[one-shot HSE06 on r²SCAN+rVV10 orbitals and geometries] a free-standing (-111) film of 6 cation layers cut from monoclinic (P21/c) ZrO2, bare, doped with 2 In for Zr and 1 O vacancy per 44 Å² cell, dopants in the middle layers (remark: not checked against measurements; the k-mesh can miss a band edge): ionisation potential referenced to the higher of the two faces' vacuum levels = 7.59 eV, ionisation energy on the lower-vacuum-level side = 7.47 eV, χ (face with higher E_vac) = 3.13 eV, electron affinity of the surface with the lower vacuum level = 3.01 eV, theoretical bandgap energy (counting any surface states) = 4.46 eV
[one-shot HSE06 on r²SCAN+rVV10 orbitals and geometries] cubic AlN (100) slab model (rock salt, Fm-3m, 8 cation layers, no substrate), 2×2 surface unit cell, area 32 Å², HF adsorbed on both sides, 2 on each (remark: this method missed its lab check; it may have no barrier to the lower form; sensitive to the arrangement of H; only metastable; the k-mesh can miss a band edge): average bulk-referenced IP of the two surfaces = 8.40 eV
[one-shot HSE06 on r²SCAN+rVV10 orbitals and geometries] free-standing ZrO2 slab (parent phase: non-polar orthorhombic Pbcn, orientation: (100), cation layers: 6), 1 adsorbed HF per face per 29 Å² surface unit cell, indices based on a 5.0 × 5.6 × 5.2 Å unit cell (remark: this method missed its lab check; the Pbcn crystal isn't quite a minimum; sensitive to the arrangement of H; the k-mesh can miss a band edge): average bulk-referenced IP of the two surfaces = 9.22 eV
[one-shot HSE06 on r²SCAN+rVV10 orbitals and geometries] polar o-phase (Pca21) Hf0.5Zr0.5O2 (010) film with 6 layers of metal ions and vacuum on both sides, peroxide-forming O adatoms at a coverage of 2 per 27 Å² on each side, polar axis along [001], Hf and Zr on alternating planes (remark: this method missed its lab check; the k-mesh can miss a band edge): bulk-referenced ionization potential on the side with the higher vacuum level = 10.12 eV, bulk-based ionization potential (IP) of the surface with lower E_vac = 8.95 eV
[one-shot HSE06 on r²SCAN+rVV10 orbitals and geometries] freestanding HfO2 membrane with (101) faces and 8 cation layers, derived from the monoclinic P21/c polymorph, after adsorption of 3 H2O per 41 Å² on each of the two surfaces (remark: not checked against measurements; sensitive to the arrangement of H; the k-mesh can miss a band edge): energy from the valence band maximum to the vacuum level (average of both surfaces) = 6.84 eV, electron affinity averaged over both surfaces = 0.77 eV, theoretical bandgap energy (counting any surface states) = 6.08 eV
[r²SCAN+rVV10] free-standing brookite TiO2(111) slab with 4 cation layers, 4 adsorbed H2O per face per 74 Å² surface unit cell, indices based on a 9.2 × 5.4 × 5.1 Å unit cell (remark: not checked against measurements; sensitive to the arrangement of H; the k-mesh can miss a band edge): energy from the valence band maximum to the vacuum level (average of both surfaces) = 6.75 eV, electron affinity averaged over both surfaces = 3.86 eV, theoretical bandgap energy (counting any surface states) = 2.88 eV
[r²SCAN+rVV10] freestanding (0001)-oriented film of wurtzite GaN (P63mc, 3 cation layers thick), 2×2 periodicity, ion pairs adsorbed at 3 per 35 Å², OH⁻ on the positive side and H⁺ on the negative side (remark: not checked against measurements; sensitive to the arrangement of H; the k-mesh can miss a band edge): ionization energy I at the face with positive polarization charge = 5.02 eV, depth of the conduction band minimum below the vacuum level of the positive polar face = 2.78 eV
[r²SCAN+rVV10] freestanding (101)-oriented tetragonal ZrO2 (P42/nmc) thin film with a thickness of 6 cation layers, indexed on a 3.6 × 3.6 × 5.2 Å cell, with 2 H2O taken up on each face, doped with 2 Al for Zr and 1 O vacancy per 45 Å² cell, dopants in the second cation layer (remark: not checked against measurements; includes a lasting rearrangement of the host; sensitive to the arrangement of H; the k-mesh can miss a band edge): dopant-side surface ionization potential = 5.92 eV, IP (far surface) = 6.89 eV, electron affinity (EA) at the face closest to the dopants = 2.12 eV, electron affinity of the far surface = 3.09 eV, theoretical bandgap energy (counting any surface states) = 3.80 eV
[one-shot HSE06 on r²SCAN+rVV10 orbitals and geometries] freestanding (111)-oriented cubic fluorite CeO2 (Fm-3m) film 6 cation layers thick, (1×2) surface supercell, unpassivated, 2 La_Ce + 1 V_O per 102 Å², dopants in the central layers (remark: not checked against measurements; the k-mesh can miss a band edge): ionisation potential referenced to the higher of the two faces' vacuum levels = 7.18 eV, ionisation energy on the lower-vacuum-level side = 7.06 eV
[one-shot HSE06 on r²SCAN+rVV10 orbitals and geometries] freestanding (101)-oriented tetragonal ZrO2 (P42/nmc) thin film with a thickness of 6 cation layers, indexed on a 3.6 × 3.6 × 5.2 Å cell, with 2 H2O taken up on each face, doped with 2 Gd for Zr and 1 O vacancy per 45 Å² cell, dopants in the second cation layer (remark: not checked against measurements; includes a lasting rearrangement of the host; sensitive to the arrangement of H; the k-mesh can miss a band edge; 4f levels left out): dopant-side surface ionization potential = 6.94 eV, IP (far surface) = 7.69 eV, electron affinity (EA) at the face closest to the dopants = 1.44 eV, electron affinity of the far surface = 2.20 eV, theoretical bandgap energy (counting any surface states) = 5.49 eV
[r²SCAN+rVV10] a free-standing (-111) film of 6 cation layers cut from monoclinic (P21/c) Hf0.5Zr0.5O2, Hf and Zr in alternate planes, with 2 H2O taken up on each face, doped with 1 Sr for Hf and 1 O vacancy per 44 Å² cell, dopants in the second cation layer at the face with the higher vacuum level before doping (remark: not checked against measurements; sensitive to the arrangement of H; the k-mesh can miss a band edge): ionisation energy at the face with the higher vacuum level before doping = 5.99 eV, E_vac − E_VBM at the face with the lower vacuum level before doping = 6.59 eV, electron affinity at the face with the higher vacuum level before doping = 2.04 eV, EA at the face with the lower vacuum level prior to doping = 2.64 eV, theoretical bandgap energy (counting any surface states) = 3.95 eV
[r²SCAN+rVV10] a free-standing (110) film of 6 cation layers cut from rutile (P42/mnm) TiO2, 2×1 cell, bare, doped with 2 Lu for Ti and 1 O vacancy per 38 Å² cell, dopants in the second cation layer (remark: not checked against measurements; the k-mesh can miss a band edge; 4f levels left out): dopant-side surface ionization potential = 7.93 eV, IP (far surface) = 7.67 eV, electron affinity (EA) at the face closest to the dopants = 5.52 eV, electron affinity of the far surface = 5.25 eV, theoretical bandgap energy (counting any surface states) = 2.41 eV
[one-shot HSE06 on r²SCAN+rVV10 orbitals and geometries] free-standing SnO2(110) thin film (rutile, P42/mnm, 6 cation layers), 2×1 cell, bare, doped with 2 N for O and 1 O vacancy per 43 Å² cell, dopants in the middle layers (remark: not checked against measurements; the k-mesh can miss a band edge): ionisation potential referenced to the higher of the two faces' vacuum levels = 8.30 eV, ionisation energy on the lower-vacuum-level side = 8.27 eV, χ (face with higher E_vac) = 6.41 eV, electron affinity of the surface with the lower vacuum level = 6.38 eV, theoretical bandgap energy (counting any surface states) = 1.89 eV
[r²SCAN+rVV10] polar o-phase (Pca21) ZrO2 (010) film with 6 layers of metal ions and vacuum on both sides, 2×1 surface supercell, polar axis c, bare, 1 Ti on the Zr sublattice per 54 Å² cell, dopants in the outermost cation layer (remark: not checked against measurements; the k-mesh can miss a band edge): dopant-side surface ionization potential = 7.86 eV, IP (far surface) = 7.99 eV, electron affinity (EA) at the face closest to the dopants = 3.98 eV, electron affinity of the far surface = 4.11 eV, theoretical bandgap energy (counting any surface states) = 3.88 eV
[r²SCAN+rVV10] freestanding ZrO2 membrane with (001) faces and 6 cation layers, derived from the monoclinic P21/c polymorph, 2×1 cell, bare, 2 Dy on Zr sites and 1 O vacancy per 54 Å² cell, dopants in the outermost cation layer (remark: not checked against measurements; the k-mesh can miss a band edge; 4f levels left out): dopant-side surface ionization potential = 6.68 eV, IP (far surface) = 7.80 eV, electron affinity (EA) at the face closest to the dopants = 2.71 eV, electron affinity of the far surface = 3.83 eV, theoretical bandgap energy (counting any surface states) = 3.97 eV
[r²SCAN+rVV10] polar o-phase (Pca21) HfO2 (100) film with 6 layers of metal ions and vacuum on both sides, polar axis c, 1×2 cell, bare, doped with 1 Y for Hf and 1 interstitial H per 51 Å² cell, dopants in the middle layers (remark: not checked against measurements; the doped film is only metastable; the k-mesh can miss a band edge): ionisation potential referenced to the higher of the two faces' vacuum levels = 7.67 eV, ionisation energy on the lower-vacuum-level side = 7.43 eV, χ (face with higher E_vac) = 3.50 eV, electron affinity of the surface with the lower vacuum level = 3.25 eV, theoretical bandgap energy (counting any surface states) = 4.17 eV